Calculated properties

Si2N2O in non-crystalline form, reaction Si-N + HF → Si-F + H-N of one molecule with one Si-N bond, one typical site, r(Si–N) = 1.75 Å, CN of attacked Si = 2 O + 2 N, CN of leaving N = 3 Si, θ(Si–N–Si) = 131°, 132° from the reacting bond | rev-vdW-DF2 on r2SCAN+rVV10 geometries (remark: not checked against measurements; a learned potential made the glass) | energy of the pre-reaction complex relative to the gas-phase molecule and the bare glass: -0.26 eV
the gas-phase dissociation AlH2Me⁻ → AlH2 + CH3⁻ | ωB97M-V//ωB97X-D3(BJ) (remark: not checked against measurements) | dissociation energy at 0 K: 3.58 eV
clean C54-TiSi2(001), surface Si atom (bonded to 3 Si and 4 Ti, and to Si of the adsorbate; level with the adsorbate-free surface's top heavy atom) beside reacted SiCl4 (split into Cl3Si (on Si and Ti) and Cl (on Ti)), coverage 0.64 × 10¹⁴ cm⁻² | RPBE ΔSCF on r2SCAN+rVV10 geometries (remark: its lab check passed, but had no case like this; the thin slab distorts; the surface is metastable, as it has a lower form; other products may be lower) | binding energy of the Si 2p3/2 photoemission line (zero at the Fermi level, calibrated using one measured line): 99.39 eV | Si 2p3/2 CLS relative to the substrate component: 0.32 eV
Ta(NH)I4* on the N-terminated ε-TaN(10-11) surface | rev-vdW-DF2 (remark: this method missed its lab check) | ΔE_f [Ta(s), HI(g), NH3(g), H2(g) reference]: -8.98 eV
elementary step cyclo[CH(O)CHCH2CH2CHCH]* + O* -> cyclo[CH(O)CHCH2CHCHCH]* + OH* on the Ir(211) surface | harmonic transition-state theory on RPBE//rev-vdW-DF2 | lg(k_f/s⁻¹) at 200 °C, site-normalised, unit coverages: -3.9 | lg(k_f/s⁻¹) at 300 °C, site-normalised, unit coverages: -1.0 | lg(k_f/s⁻¹) at 400 °C, site-normalised, unit coverages: 1.1 | log10 of the backward rate constant in site⁻¹ s⁻¹ at 300 °C and unit coverages: -2.4
a-SiO2 (4.1 OH/nm²), reaction O-H* + Hf(NO3)4 → O-Hf(NO3)3* + HNO3 at a full inhibitor layer of bis(dimethylamino)dimethylsilane (bound by SiMe2(NMe2)2 + H* → SiC4H12N* + C2H7N; 2.1 per nm²), 1.45 nm² supercell | rev-vdW-DF2//r2SCAN+rVV10 (remark: not checked against measurements; one patch of a glass that a learned potential made; the slab has a lower form) | reaction energy between isolated reactants and isolated products: 0.88 eV
cubic purple plague (No. 225), aluminum vacancy (V_Al) | RPBE + transition-state theory with r2SCAN vibrations (remark: the same calculation in r2SCAN missed its lab check on diffusion in compounds) | log10(D_defect / cm² s⁻¹) at 300 °C: -9.1
AlN(10-10), with one F on each top Al and one H on each top N, after adsorbing 1.1 HF per nm², 0.93 nm² surface cell | r2SCAN+rVV10 | mean Bader charge of added H bonded to 1 F: 0.75 e | mean H-F bond length for added H bonded to 1 F: 0.940 Å
wurtzite AlN with germanium substituted on 12.5% of cation sites and a compensating cation-vacancy concentration of 4.17% of cation sites, cell and ions relaxed to zero stress, single Al40Ge6N48 SQS cell | DFT (LDA) (remark: the same calculation in r2SCAN+rVV10 missed its lab check) | electronic dielectric constant in the basal plane: 4.62 | ε_∞ parallel to c: 4.83
TiSi2O6 in non-crystalline form, one H2 molecule, lowest-energy site in one cell, centered 3.09 Å from the nearest atom of the pristine glass, shortest contact H–O 2.90 Å | r2SCAN on r2SCAN+rVV10 geometries (remark: not checked against measurements; a learned potential made the glass) | incorporation energy E_inc (free-gas reference, negative means bound): -0.05 eV
wet-etch step in which aqueous HF2⁻ breaks the Si-O bond of the SiO2 cluster model Si(OSiH3)3-OSiH3, plus 3 explicit H2O, etchant conc. 1 M, proceeding associatively | ωB97M-V/SMD//B3LYP-D4 (remark: this method missed its lab check) | Gibbs energy of activation at 25 °C taken as the largest increase from the reactants or any preceding minimum: 54.1 kJ/mol | log10 k (Eyring, per bond, k in s⁻¹, 25 °C, 1 M etchant): 3.3 | decimal logarithm of the second-order Eyring rate coefficient per bond in dm³ mol⁻¹ s⁻¹ at 25 °C and infinite dilution: 3.3
layer of P adatoms on the Si-terminated (110) surface of Mo3Si, surface cell area 1.35 nm² | rev-vdW-DF2 | WF at 13.3 per nm²: 4.92 eV | Bader net charge per adsorbed species (mean) at 13.3/nm²: -0.41 e | WF at 14.8 per nm²: 4.84 eV | Bader net charge per adsorbed species (mean) at 14.8/nm²: -0.37 e